Calculated properties

DD-r2SCAN run on monoclinic HfO₂ (P2₁/c, #14), rhodium-for-hafnium substitution (Rh(Hf)), spin state with total moment 0 μB for defect charge -3 and 1 μB for defect charge -4, metastable form of the defect at charge -3 (remark: a lower electronic state was found; one charge is never the lowest (negative U); such values missed their lab check) finished: Franck–Condon shift d_FC in charge state -3, from the geometry of charge state -4 = 1.43 eV, Huang–Rhys S of the final charge state -3 after a vertical transition at the geometry of charge state -4 = 40, effective phonon energy ħΩ in charge state -3, along the -3/-4 configuration coordinate = 31 meV, Franck–Condon shift d_FC in charge state -4, from the geometry of charge state -3 = 1.55 eV, Huang–Rhys S of the final charge state -4 after a vertical transition at the geometry of charge state -3 = 51, effective phonon energy ħΩ in charge state -4, along the -3/-4 configuration coordinate = 27 meV
DD-r2SCAN run on β-Si₃N₄, iridium-for-silicon substitution (Ir(Si)), μ_tot(q = 0) = 1 μB, μ_tot(q = -1) = 2 μB (remark: the spin is unsure; such values missed their lab check) finished: Franck–Condon shift d_FC in charge state 0, from the geometry of charge state -1 = 0.77 eV, Huang–Rhys S of the final charge state 0 after a vertical transition at the geometry of charge state -1 = 14, effective phonon energy ħΩ in charge state 0, along the 0/-1 configuration coordinate = 44 meV, Franck–Condon shift d_FC in charge state -1, from the geometry of charge state 0 = 0.77 eV, Huang–Rhys S of the final charge state -1 after a vertical transition at the geometry of charge state 0 = 15, effective phonon energy ħΩ in charge state -1, along the 0/-1 configuration coordinate = 42 meV
HSE06 run on diamond cubic Si (Fd3̄m, #227), boron at an interstitial site (Bᵢ), μ_tot(q = +1) = 0 μB, μ_tot(q = 0) = 1 μB (remark: one charge is never the lowest (negative U); such values missed their lab check) finished: Franck–Condon shift d_FC in charge state +1, from the geometry of charge state 0 = 0.72 eV, Huang–Rhys S of the final charge state +1 after a vertical transition at the geometry of charge state 0 = 25, effective phonon energy ħΩ in charge state +1, along the +1/0 configuration coordinate = 29 meV, effective phonon energy ħΩ in charge state 0, along the +1/0 configuration coordinate = 21 meV, photoluminescence linewidth at 0 K for recombination of a valence-band hole with the defect in charge state 0 = 0.16 eV
HSE06 run on alpha-quartz SiO₂ (P3₂21, #154), palladium-for-silicon substitution (Pd(Si)), spin state with total moment 1 μB for defect charge -1 and 0 μB for defect charge -2, metastable form of the defect at charge -2 (remark: a lower electronic state was found; a lower state was found; such values missed their lab check) finished: Franck–Condon shift d_FC in charge state -1, from the geometry of charge state -2 = 1.26 eV, Franck–Condon shift d_FC in charge state -2, from the geometry of charge state -1 = 1.31 eV
HISS run on 3C-SiC (F-43m), Ni on Si's site, net spin 1 μB at charge +1 and 2 μB at charge 0 (remark: such values missed their lab check) finished: Franck–Condon shift d_FC in charge state +1, from the geometry of charge state 0 = 0.29 eV, Huang–Rhys S of the final charge state +1 after a vertical transition at the geometry of charge state 0 = 4.9, effective phonon energy ħΩ in charge state +1, along the +1/0 configuration coordinate = 50 meV, Franck–Condon shift d_FC in charge state 0, from the geometry of charge state +1 = 0.33 eV, Huang–Rhys S of the final charge state 0 after a vertical transition at the geometry of charge state +1 = 5.1, effective phonon energy ħΩ in charge state 0, along the +1/0 configuration coordinate = 55 meV